With PBE0-D3(BJ)//ωB97X-D3(BJ), we obtain for gaseous Ir(CH3S)F5 (remark: spin-contaminated; a ground state's spin is unsure; strong spin-orbit coupling is left out) an energy of the quartet relative to the doublet of -9.7 kJ/mol.